Calculated properties

a silicon vacancy near the interface between SiO2 and Si(001) in model 3 (0.5 Å into the Si from interface 1, at a site bonded to 4 Si) was studied in HISS (remark: one site in one model; shallow levels aren't counted; includes a wider rearrangement of the stack), where its thermodynamically stable charge state across the entire band gap of Si equals 0.00 e.